{"compound": "TiTaAl4", "space_group": "Amm2", "system": "(010) surface, 3.9 Å film", "method": "DFT (r2SCAN)", "E_vac − E_F [eV]": 4.18}
{"compound": "L1₁-ordered PtCu", "system": "(11-20) facet, slab thickness = 8.2 Å", "method": "DFT (LDA)", "remark": "doubtful: it includes the strain energy of another functional's geometry", "surface energy [J m-2]": 2.71}
{"compound": "hexagonal GaTe", "space_group": "P63/mmc", "system": "sheet, 3 layers", "method": "PBEsol+D3(BJ)", "electron affinity [eV]": 3.98}
{"compound": "ordered Ga0.5Al0.5Ni", "space_group": "Fm-3m, #225", "system": "neutral V(Ga) center, 32-atom cell, μ_i = μ_i(pure element)", "method": "TPSS", "remark": "doubtful: it includes the strain energy of another functional's geometry", "formation energy E_f [eV]": 2.43}
{"compound": "rhombohedral Sb2Te3", "space_group": "R-3m, #166", "system": "ultrathin sheet, 2L", "method": "PET-OMat-S+D3(BJ) (machine-learned potential)", "cleavage energy E_cl [J m-2]": 0.39}
{"compound": "Al2 As6 B3 In1", "space_group": "Cm, #8", "method": "DFT (r2SCAN)", "enthalpy of formation [eV per atom]": -0.02}
{"compound": "ordered Si0.5Ge0.5", "space_group": "Pmma, #51", "system": "(1 0 0) facet, hydrogen-terminated film, 7.9 Å thick", "method": "HSE06@PBE", "electron affinity [eV]": 3.06}
{"compound": "ordered Zr0.4Ti0.6N", "space_group": "C2/m, #12", "system": "(1 0 0) facet, slab thickness = 13.5 Å", "method": "SevenNet-l3i5 (machine-learned potential)", "surface energy [J m-2]": 2.40}
{"compound": "Cd2 Hg1 Te3", "space_group": "I-4m2, #119", "system": "(1 0 0) facet, slab thickness = 7.1 Å", "method": "r²SCAN+D4", "remark": "doubtful: it includes the strain energy of another functional's geometry", "surface energy [J m-2]": 0.32}
{"compound": "ordered InAs0.25Sb0.75", "space_group": "P-43m, #215", "method": "PET-OMAD-S+D3(BJ) (machine-learned potential)", "volume per atom [Å³ per atom]": 31.8}
{"compound": "Hf1 Si8 Ti6 Zr1", "space_group": "Cmmm, #65", "method": "DFT-PBEsol", "ρ [g/cm³]": 5.436, "mean nearest-neighbour distance [Å]": 2.623, "unit-cell parameter a [Å]": 7.307, "b lattice parameter [Å]": 8.542, "c [Å]": 7.650, "average distance d_avg from Hf to the 12 nearest atoms [Å]": 2.795}
{"compound": "Sb8S6Te5Se", "space_group": "Pm", "method": "r²SCAN+D3(BJ)", "orientationally averaged effective hole mass (harmonic average) [m0]": 0.616, "ΔE_mix vs. P21/m Sb4S3Se3 and P21/m Sb4S3Te3 [meV per atom]": 4.349}